Calculated properties

Crystal & System & Method & Remark & ΔG$_{PC}$ relative to isolated reactants (T = 25 °C) [kJ mol⁻¹] \\
\hline
the aqueous cleavage of the Si-N bond of Si(OSiH3)3-NHSiH3 (a cluster model of silicon oxynitride) by HF2⁻ with NH4⁺ & 3 further explicit waters, etchant at 1 mol/L, its parts already together, associative path & ωB97M-V/C-PCM//B3LYP-D4 & this method missed its lab check & -24.6 \\
cleavage of the Ge–Ge bond in the Ge cluster model Ge(GeH$_{3}$)(OH)F-GeH$_{3}$ by aqueous OH⁻ & 1 M etchant, 3 more waters treated explicitly, associative channel & ωB97M-V/C-PCM//B3LYP-D4 & this method missed its lab check & -35.8 \\
HF-mediated Ge–O bond cleavage in Ge(GeH$_{3}$)(OH)$_{2}$–OGeH$_{3}$ in water, a cluster model of germanium's native oxide & 1 M etchant, 3 more waters treated explicitly, associative channel & r2SCAN-D4/SMD//B3LYP-D4 & this method missed its lab check & 9.7 \\
Si–Ge bond scission in aqueous SiH$_{2}$(OH)-GeH$_{3}$, a molecular model of SiGe, by H2O with the aid of NH$_{3}$ & 1 M etchant, 3 more waters treated explicitly, associative channel & ωB97M-V/SMD//B3LYP-D4 & this method missed its lab check & -61.2 \\
Si–N bond cleavage in the silicon oxynitride cluster model Si(OSiH$_{3}$)$_{3}$-NHSiH$_{3}$ by H$_{2}$F$_{3}$⁻ in aqueous solution & 1 M etchant, 3 more waters treated explicitly, associative channel & r2SCAN-D4/SMD//B3LYP-D4 & this method missed its lab check & -28.8 \\
NH$_{2}$O⁻-induced Si–C bond scission in Si(OH)$_{2}$F–CH$_{3}$ (low-k OSG cluster model) in aqueous solution & 1 M etchant, 3 more waters treated explicitly, associative channel & PBE0-D3(BJ)/SMD//B3LYP-D4 & this method missed its lab check & -96.7 \\
cleavage of the Si–Si bond in the Si cluster model Si(SiH$_{3}$)F$_{2}$-SiH$_{3}$ by aqueous F⁻ & 1 M etchant, 2 more waters treated explicitly, associative channel & ωB97M-V/C-PCM//B3LYP-D4 & this method missed its lab check & -150.0 \\
the aqueous cleavage of the Si-Ge bond of Si(GeH3)(OH)2-GeH3 (a cluster model of SiGe) by HF2⁻ & 4 further explicit waters, etchant at 1 mol/L, associative path & LC-ωPBE-D3(BJ)/SMD//B3LYP-D4 & this method missed its lab check & -75.0 \\
the aqueous cleavage of the Si-Si bond of Si(SiH3)3-SiH3 (a cluster model of silicon) by NH2O⁻ & 3 further explicit waters, etchant at 1 mol/L, associative path & LC-ωPBE-D3(BJ)/SMD//B3LYP-D4 & this method missed its lab check & -17.1 \\
wet-etch step in which H$_{3}$PO$_{4}$ in water breaks the Zr-O bond of the ZrO$_{2}$ cluster model Zr(OH)$_{2}$F-OZr(OH)$_{3}$ & 3 additional explicit H₂O, etchant at 1 mol L⁻¹, path starting with binding of the new group at the metal center & LC-ωPBE-D3(BJ)/SMD//B3LYP-D4 & this method missed its lab check; includes the metal's uptake of water; the metal may hold too few waters; forms with a further bridge, which can be much lower, were left out & -116.7 \\
the aqueous cleavage of the Ge-O bond of Ge(OGeH3)2(OH)-OGeH3 (a cluster model of GeO2) by H3PO4 & 3 further explicit waters, etchant at 1 mol/L, associative path & ωB97M-V/SMD//B3LYP-D4 & this method missed its lab check & 17.9 \\
the aqueous cleavage of the Si-N bond of Si(NH2)2(OH)-NHSiH3 (a cluster model of silicon nitride) by water & 1 further explicit water, in pure water, associative path & DLPNO-CCSD(T)/CBS//B3LYP-D4 plus ωB97M-V/SMD solvation & this method missed its lab check & -29.8 \\
H$_{3}$O⁺-assisted hydrolysis of SiF$_{3}$–NHSi(CH$_{3}$)$_{3}$ (a cluster mimicking SiCN) at the Si–N bond in water & 1 M etchant, 3 more waters treated explicitly, associative channel & r2SCAN-D4/SMD//B3LYP-D4 & this method missed its lab check; probably too high, as the hydronium must stay beside the bond & -46.7 \\
aqueous cleavage of the Si-N bond of the silicon oxynitride cluster model Si(OSiH$_{3}$)(NH$_{2}$)$_{2}$-NHSiH$_{3}$ by F⁻ with NH$_{4}$⁺ & associative route in 1 M pre-associated etchant with 3 extra explicit solvent waters & ωB97M-V/SMD//B3LYP-D4 & this method missed its lab check & -41.2 \\
aqueous reaction of the OH⁻ ion with In(OH)$_{2}$(H$_{2}$O)–OSi(OH)$_{3}$ (a molecular model of indium silicate) to cleave the In–O linkage & hydrolysis reaction, 3 additional explicit waters, etchant concentration 1 mol/L & LC-ωPBE-D3(BJ)/SMD//B3LYP-D4 & this method missed its lab check; includes the metal's uptake of water; the metal may hold too few waters; forms with a further bridge, which can be much lower, were left out & -41.5 \\
the aqueous cleavage of the Si-Ge bond of Si(OH)2F-GeH3 (a cluster model of SiGe) by OH⁻ & 3 further explicit waters, etchant at 1 mol/L, associative path & r2SCAN-D4/SMD//B3LYP-D4 & this method missed its lab check & -116.0 \\
the aqueous cleavage of the Si-O bond of Si(OH)2F-OSiH3 (a cluster model of SiO2) by water & 2 further explicit waters, in pure water, associative path & ωB97M-V/SMD//B3LYP-D4 & this method missed its lab check & 24.1 \\
aqueous cleavage of the Si-N bond of SiCl(OH)2-NHSiH3 (a cluster model of nitride with leftover Cl) by OH⁻ with N(CH3)4⁺ & associative route in 1 M pre-associated etchant with 3 extra explicit solvent waters & PBE0-D3(BJ)/SMD//B3LYP-D4 & this method missed its lab check & -60.2 \\
Y-O bond breaking by HF$_{2}$⁻(aq) in Y$_{2}$O$_{3}$ modeled as an Y(OH)$_{2}$(H$_{2}$O)-OY(OH)$_{2}$(H$_{2}$O) cluster & 3 additional explicit H₂O, etchant at 1 mol L⁻¹, path starting with binding of the new group at the metal center & LC-ωPBE-D3(BJ)/SMD//B3LYP-D4 & this method missed its lab check; includes the metal's uptake of water; the metal may hold too few waters; forms with a further bridge, which can be much lower, were left out & -99.7 \\
aqueous cleavage of the Al-O bond of Al(OH)2(H2O)-OSi(OH)3 (a cluster model of a silicate of Al) by two HF & route starting with metal binding of the new group, in 1 M pre-associated etchant with 3 extra explicit solvent waters & r2SCAN-D4/SMD//B3LYP-D4 & this method missed its lab check; includes the metal's uptake of water; the metal may hold too few waters; forms with a further bridge, which can be much lower, were left out & -89.9 \\
the aqueous cleavage of the Ge-O bond of Ge(OH)3-OGe(OH)3 (a cluster model of GeO2) by HF & 6 further explicit waters, etchant at 1 mol/L, associative path & ωB97M-V/SMD//B3LYP-D4 & this method missed its lab check & 11.3 \\
HO$_{2}$⁻-induced Si–N scission in Si(CH$_{2}$SiH$_{3}$)(OH)$_{2}$-NHSiH$_{3}$ (a cluster mimicking SiCN) in aqueous medium via a pathway that preserves the reagent's O–O bond & 1 M etchant, 3 more waters treated explicitly, associative channel & PBE0-D3(BJ)/SMD//B3LYP-D4 & this method missed its lab check & -17.3 \\
the aqueous cleavage of the Si-Si bond of SiH2(SiH3)-SiH3 (a cluster model of silicon) by OH⁻ & 4 further explicit waters, etchant at 1 mol/L, associative path & PBE0-D3(BJ)/SMD//B3LYP-D4 & this method missed its lab check & -51.8 \\
Hf-O bond breaking by HF$_{2}$⁻(aq) in HfO$_{2}$ modeled as a Hf(OH)$_{3}$-OHf(OH)$_{3}$ cluster & 3 additional explicit H₂O, etchant at 1 mol L⁻¹, path starting with binding of the new group at the metal center & r2SCAN-D4/SMD//B3LYP-D4 & this method missed its lab check; includes the metal's uptake of water; the metal may hold too few waters; forms with a further bridge, which can be much lower, were left out & -160.1 \\
HF-induced Al–F bond rupture in AlF$_{2}$(H$_{2}$O)$_{3}$-F in aqueous media & 3 additional explicit H₂O, etchant at 1 mol L⁻¹, path starting with binding of the new group at the metal center & LC-ωPBE-D3(BJ)/SMD//B3LYP-D4 & this method missed its lab check & -1.1 \\
the aqueous cleavage of the Si-O bond of Si(OH)3-OSiH3 (a cluster model of SiO2) by H3PO4 with H3O⁺ & 3 further explicit waters, etchant at 1 mol/L, its parts already together, associative path & ωB97M-V/SMD//B3LYP-D4 & this method missed its lab check & 39.0 \\
the aqueous cleavage of the Hf-O bond of Hf(OH)F2-OHf(OH)3 (a cluster model of HfO2) by HF2⁻ & 3 further explicit waters, etchant at 1 mol/L, a path on which the metal first binds the new group & r2SCAN-D4/SMD//B3LYP-D4 & this method missed its lab check; includes the metal's uptake of water; the metal may hold too few waters; forms with a further bridge, which can be much lower, were left out & -178.5 \\
the aqueous cleavage of the Hf-O bond of Hf(OSiH3)2(OH)-OSiH3 (a cluster model of a silicate of Hf) by H2O2 (keeping its O-O bond) & 3 further explicit waters, etchant at 1 mol/L, a path on which the metal first binds the new group & ωB97M-V/C-PCM//B3LYP-D4 & this method missed its lab check; includes the metal's uptake of water; the metal may hold too few waters; forms with a further bridge, which can be much lower, were left out & -37.1 \\
the aqueous cleavage of the Si-Si bond of SiHF2-SiH3 (a cluster model of silicon) by water (helped by NH3) & 3 further explicit waters, etchant at 1 mol/L, associative path & ωB97M-V/C-PCM//B3LYP-D4 & this method missed its lab check & -137.7 \\
Zr–N bond cleavage in Zr(OH)$_{3}$-NHZr(OH)$_{3}$ (a cluster model of an oxidized zirconium nitride surface) by HF$_{2}$⁻ in aqueous solution & 3 additional explicit H₂O, etchant at 1 mol L⁻¹, path starting with binding of the new group at the metal center & r2SCAN-D4/SMD//B3LYP-D4 & this method missed its lab check; includes the metal's uptake of water; the metal may hold too few waters; forms with a further bridge, which can be much lower, were left out & -271.6 \\
Si-N bond breaking by OH⁻(aq) in SiCN modeled as a SiF$_{3}$-N(CH$_{3}$)SiH$_{3}$ cluster & 1 M etchant, 3 more waters treated explicitly, associative channel & DLPNO-CCSD(T)/CBS//B3LYP-D4 plus ωB97M-V/SMD solvation & this method missed its lab check & -95.5 \\
aqueous-phase hydrolytic cleavage of the Si–H bond of Si(OH)$_{3}$-H with H$_{3}$O⁺ as the acid & 1 M etchant, 3 more waters treated explicitly, associative channel & DLPNO-CCSD(T)/CBS//B3LYP-D4 plus ωB97M-V/SMD solvation & this method missed its lab check; a structure keeps a stray imaginary mode; probably too high, as the hydronium must stay beside the bond & -39.4 \\